Simulation summary

We ran LDA on Ti2SnS5Se (space group Cm) and found that its calculated band gap is 0.2 eV.

When Cu2TlCsBr3Cl (space group P1) (+2.4% biaxial strain in (001), no Poisson relaxation) is calculated with DD-RSH-CAM+SOC, the calculated band gap is 5.2 eV.

We ran LDA on AgAlSnTeS3 (space group P1) and found that its calculated band gap is 1.1 eV.

We ran PBEsol on Al3In2As5 (space group I-4m2) and found that its calculated band gap is 0.8 eV.

When AlCd2AgTe4 (space group I-42m) (at 6 gigapascals) is calculated with HSE06, the calculated band gap is 2.2 eV.

We ran HSE06 on Al3CuP2Se2 (space group P-4m2) and found that its calculated band gap is 1.9 eV.

We ran GW (G₀W₀@r2SCAN) on Al4GaN5 (space group I4/m) (under uniaxial strain of +1% in the [001] direction) and found that its calculated band gap is 5.1 eV.

We ran PBE0 on In4AsSb3 (space group Pmm2) (+2% biaxial strain in (001), no Poisson relaxation) and found that its calculated band gap is 0.5 eV.